First-principles data

Crystal  Space group  System  measured  Functional  Remark  Result
LaIrSi₃  I4mm, No. 107  ε_biax = -3% in the (001) plane, all other strains zero  -  r²SCAN+SOC  -  density of states N(E) averaged over approximately EF ± 0.2 eV 0.274 states/eV per atom; E_strained − E_unstrained 32.23 meV/atom; average in-plane normal stress (+ tensile, − compressive) -10.14 GPa
cubic perovskite CsNbO₃  -  -  -  r2SCAN  -  lattice constant a 4.123 Å; theoretical density 6.488 g/cm3; mean nearest-neighbour distance 2.232 Å
FeAu₄  R3̄m, No. 166  -  -  EAM (force field)  -  bulk modulus B 165 GPa
W₃SnS₆Se₂  Pm, No. 6  (001) in-plane biaxial strain of +1%  -  PBE+D3(BJ)  -  largest S–ligand distance in the first coordination shell 2.590 Å; lattice strain perpendicular to the (001) planes -0.427 %
Pt₂BeSi  Fm3̄m, No. 225  lattice fixed to that of Pt₂BeGa  -  PBE  -  calculated band-gap energy 0.0 eV
SrCu2Sb2  P4/nmm  -0.5% biaxial strain in the (001) plane  -  PET-OMAD-S (machine-learned potential)  -  cell volume per atom 22 Å3/atom
Ta₂NbVO₁₀  Pm, No. 6  (001) in-plane biaxial strain of -2.4%  -  r2SCAN  -  largest V–ligand distance in the first coordination shell 2.071 Å; lattice strain perpendicular to the (001) planes 2.096 %
In₂AlAsSb₂  P3m1, No. 156  (0001) in-plane biaxial strain of +3%  -  LDA  doubtful: the gap is so narrow that the bands may be crossed or inverted  calculated direct gap Eg,dir 0.103 eV
ordered CuCl₀.₇₅Br₀.₂₅  P3m1, No. 156  -  -  PET-MAD-S 1.6 (machine-learned potential)  -  formation energy per atom -0.5 eV/atom
PdAuAg₆  P4/mmm, No. 123  -1% uniaxial strain parallel to [001]  -  r2SCAN  -  cell volume per atom 17 Å3/atom
ordered Al₀.₂₅Ga₀.₇₅BNP  P6̄m2, No. 187  -  -  PBE+D3(BJ)  -  formation energy per atom -0.2 eV/atom
θ-TaN  P6̄m2, No. 187  ε_biax = +2.4% in the (0001) plane, all other strains zero  -  WC+SOC  -  DOS at EF 0.023 states/eV per atom
SiC  P3m1, No. 156  (101̄0) in-plane biaxial strain of -1.5%  unstrained SiC (6H, P63mc): band gap 2.9 eV (300 K, indirect)  PBEsol  -  calculated band-gap energy 1.5 eV
Tl2TeO3  C2/m  -  -  SevenNet-l3i5 (machine-learned potential)  -  formation energy per atom -0.9 eV/atom
Al6InN7  R-3m  -  -  PBEsol  -  theoretical density 5.003 g/cm3; mean nearest-neighbour distance 2.054 Å; lattice constant a 2.921 Å; lattice parameter c 50.49 Å; avg. NN distance at the Al site (6 neighbors) 2.044 Å
HfRuNiSi2  I-4m2  -  -  WC  -  density of states N(E) averaged over approximately EF ± 0.2 eV 0.451 states/eV per atom
ZrSi₅N₈  I4̄, No. 82  uniaxially strained by +1.6% along [100], zero transverse strain  -  PBE  -  mean nearest-neighbour distance 1.776 Å; shortest N–neighbor distance in the first coordination shell 1.721 Å; largest N–ligand distance in the first coordination shell 1.841 Å
In4SSe5  -  sheet  -  PBEsol  -  formation energy per atom -0.5 eV/atom
WC  P6₃mc, No. 186  -  -  RPBE  doubtful  Fermi-surface average of vF 3.423 10⁵ m/s
InBN₂  P3m1, No. 156  -  -  PET-OMat-S (machine-learned potential)  without LO-TO splitting  highest Γ-point phonon frequency 1126 1/cm
MgTiN₂  P6₃/mmc, No. 194  -  -  SevenNet-l3i5 (machine-learned potential)  without LO-TO splitting  highest Γ-point phonon frequency 746 1/cm
VTaGe₄  Pmc2₁, No. 26  +1% uniaxial strain parallel to [001]  -  SevenNet-0 (machine-learned potential)  -  cell volume per atom 16 Å3/atom
HfZrO4  Pmmn  -  -  PBEsol  -  lowest zone-center optical phonon frequency (negative if imaginary) 41.48 1/cm; average high-frequency dielectric constant 5.364; isotropically averaged refractive index n(λ → ∞) 2.316
Zn₂InGaO₅  P6₃/mmc, No. 194  -  -  SevenNet-l3i5 (machine-learned potential)  -  formation energy per atom -1.6 eV/atom
In₄Sb₃I₃  P2/m, No. 10  (001) in-plane biaxial strain of -0.75%  -  WC  -  cell volume per atom 33 Å3/atom
ordered Sn₀.₂₅Si₀.₂₅Ge₀.₅  Pm, No. 6  (100) in-plane biaxial strain of -1.5%  -  r2SCAN  -  lattice constant a 7.210 Å; b 4.060 Å; lattice parameter c 9.960 Å; theoretical density 4.991 g/cm3; mean nearest-neighbour distance 2.440 Å; shortest Sn–neighbor distance in the first coordination shell 2.559 Å
MoO3  Pm-3m  on the lattice of OsO3  -  PET-MAD-S 1.6 (machine-learned potential)  -  isotropic shear modulus μ (Hill approximation) 122.0 GPa; Hill Young's modulus EH 315.9 GPa; elastic constant C11 661.1 GPa; elastic constant C12 53.52 GPa; elastic constant C44 59.04 GPa; νH 0.294
h-BN-type MgO  -  (112̄0) in-plane biaxial strain of -0.8%  -  PBE  -  lattice strain perpendicular to the (112̄0) planes 0.883 %
MgZnSc4O8  F-43m  -  -  MACE-MPA-0 (machine-learned potential)  -  speed of sound (longitudinal, polycrystalline) 7.938 km/s; isotropic aggregate VS 4.272 km/s; θD from elastic constants 616.0 K
ordered W₀.₁₂₅Mo₀.₈₇₅  P2/m, No. 10  -  -  PBE  -  density of states N(E) averaged over approximately EF ± 0.2 eV 0.637 states/eV per atom
BaAl₂SnO₆  R32, No. 155  under 7.5 GPa pressure  -  PBE0@PBE  -  calculated direct gap Eg,dir 2.392 eV
CaPbSn₂O₆  P4/mmm, No. 123  -  -  SevenNet-0 (machine-learned potential)  -  formation energy per atom -1.8 eV/atom